TaP (I41md), +1.5% (100) biaxial strain / r²SCAN / reflectance at 589 nm: 46.65 % / refractive index at a wavelength of 589 nm: 4.028 / refractive index at a wavelength of 193 nm: 2.466 / extinction coefficient at 193 nm: 2.591
CaLaPt2Ni6B2 (P6/mmm), +1% (0001) biaxial strain / r²SCAN / reflectance at 589 nm: 54.42 % / refractive index at a wavelength of 589 nm: 3.418 / extinction coefficient at 589 nm: 3.237 / refractive index at a wavelength of 193 nm: 1.388 / extinction coefficient at 193 nm: 1.790
TaNbS4 (P2/m) / v2-sregTM (remark: doubtful: the result may have an error that comes from the set-up or the analysis) / reflectance at 589 nm: 28.99 % / refractive index at a wavelength of 589 nm: 1.648 / extinction coefficient at 589 nm: 1.507
SrCaSn2O6 (P4/mmm) / r²SCAN / reflectance at 589 nm: 10.64 % / refractive index at a wavelength of 589 nm: 1.968 / extinction coefficient at 589 nm: 0.000 / refractive index at a wavelength of 193 nm: 2.562 / extinction coefficient at 193 nm: 0.466
TiSe (Pnma), -2.4% biaxial strain in the (001) plane / GAM / reflectance at 589 nm: 47.23 % / refractive index at a wavelength of 589 nm: 2.901 / extinction coefficient at 589 nm: 2.602 / refractive index at a wavelength of 193 nm: 1.554 / extinction coefficient at 193 nm: 2.408
PdTe2 (Pa-3), at 4 GPa / GGA-PBEsol / reflectance at 589 nm: 61.95 % / refractive index at a wavelength of 589 nm: 2.873 / extinction coefficient at 589 nm: 3.899 / extinction coefficient at 193 nm: 1.883
Pd3Sn (P63/mmc) / r²SCAN / reflectance at 589 nm: 63.16 % / refractive index at a wavelength of 589 nm: 2.526 / extinction coefficient at 589 nm: 3.872 / refractive index at a wavelength of 193 nm: 1.508 / extinction coefficient at 193 nm: 1.686
Hf4SiC3 (P63/mmc) / GGA-PBEsol / reflectance at 589 nm: 49.41 % / refractive index at a wavelength of 589 nm: 3.158 / extinction coefficient at 589 nm: 2.772 / refractive index at a wavelength of 193 nm: 1.972 / extinction coefficient at 193 nm: 1.696
TaCrIr6 (P4/mmm) / GGA-PBEsol / reflectance at 589 nm: 63.36 % / extinction coefficient at 589 nm: 4.345 / refractive index at a wavelength of 193 nm: 1.040 / extinction coefficient at 193 nm: 2.340
Mn4Pt5Ni (P4/mmm), pressure: 1.5 GPa / r²SCAN / reflectance at 589 nm: 58.82 % / refractive index at a wavelength of 589 nm: 2.408 / extinction coefficient at 589 nm: 3.432 / refractive index at a wavelength of 193 nm: 1.367 / extinction coefficient at 193 nm: 1.980
ZnAl2GeO6 (P-3m1) / SOGGA / reflectance at 589 nm: 9.624 % / refractive index at a wavelength of 589 nm: 1.899 / extinction coefficient at 589 nm: 0.033 / refractive index at a wavelength of 193 nm: 2.113 / extinction coefficient at 193 nm: 0.423
Pb3S4 (Pbam) / GGA-PBEsol / reflectance at 589 nm: 33.64 % / refractive index at a wavelength of 589 nm: 3.370 / extinction coefficient at 589 nm: 1.102 / refractive index at a wavelength of 193 nm: 1.169 / extinction coefficient at 193 nm: 2.018